First-principles data

Cs-Rb-Bi compound Cs3Rb3Bi2 (P3m1), (11-20) facet, slab thickness = 6.4 Å by r²SCAN => calculated energy gap 0.21 eV
V2IrCoGe2 (Pm), Ru substituting for Ir (site 3 of 4), 1 in 8 by GGA-PBEsol => calculated widest gap in the density of states around E_F 0.336 eV, calculated E_LUMO − E_HOMO 0.000 eV
epsilon-Co3N by WC => density of states N(E) averaged over approximately E_F ± 0.4 eV 1.235 states/eV per atom, spin polarisation of the electronic states near the Fermi level -42.64 %, largest single-site spin moment (m_max) 0.840 μB
Ta-V-Rh compound Ta3V3Rh2 (R32), (10-10) facet, slab thickness = 4.0 Å by optB88-vdW => calculated energy gap 0.00 eV
BaAgAuSnSe4 (C2), neutral Ag self-interstitial (Ag(i)), 32-atom simulation cell, with respect to the elemental phases by r2SCAN+rVV10 => ΔE_f 1.26 eV
Cd6SSeTe4 (P3m1), Sb substitutional on Te (Sb(Te)) (site 3 of 4), 1 in every 12 substituted by r²SCAN (remark: doubtful: the moment doesn't fit the electron count, so bands are partly filled on this k-mesh) => calculated widest gap in the density of states around E_F 0.353 eV, calculated E_LUMO − E_HOMO 0.000 eV
Ba-Rh-Zn compound BaRh2Zn (R3m) by HISS+SOC => density of states N(E) averaged over approximately E_F ± 0.2 eV 0.315 states/eV per atom, ⟨v_F⟩ 6.668 10⁵ m/s
lutetium bismuth oxide (LuBiO3) (R3c), (11-20) facet, slab thickness = 5.9 Å by HSE => ionization energy 5.91 eV
Co-Au-Sn compound CoAuSn6 (R-3) by optPBE-vdW => density of states N(E) averaged over approximately E_F ± 0.2 eV 0.537 states/eV per atom
Cr-Al compound CrAl2 (I41/amd) by MACE-MPA-0 (machine-learned potential) => G_Hill 52.65 GPa, Young's modulus E in the Hill approximation 131.4 GPa, c11 125.0 GPa, c12 79.08 GPa, c13 65.32 GPa, c33 116.7 GPa
Ti2Fe (I4/mmm), (110) surface, 12.5 Å film by rMS-RPBEl => density of states N(E) averaged over approximately E_F ± 0.2 eV 0.896 states/eV per atom
titanium vanadium oxide (TiVO3) (R32), neutral vanadium vacancy (Vac(V)), 40-atom supercell by TM (remark: doubtful: the moment doesn't fit the electron count, so bands are partly filled on this k-mesh) => calculated E_LUMO − E_HOMO 0.000 eV
L12 TiRh3, Zn substitutional on Rh (Zn(Rh)), 1 in every 24 substituted by r²SCAN => substitutional energy -0.07 eV
La-Ga-Sn compound La4Ga3Sn (Pmm2), Cd substitutional on Ga (Cd(Ga)) (site 1 of 3), 1 in every 12 substituted by GGA-PBEsol => density of states N(E) averaged over approximately E_F ± 0.4 eV 1.037 states/eV per atom
Ti-Nb-Mo compound TiNb2Mo3 (Cmm2), (010) facet, slab thickness = 9.0 Å by r2SCAN+D3(BJ)-ATM => calculated energy gap 0.00 eV
vanadium cobalt antimonide (V4Co5Sb5) (I-4), neutral Sb-on-vanadium antisite (Sb(V)), 28-atom simulation cell, with respect to the elemental phases by r²SCAN => ΔE_f 2.06 eV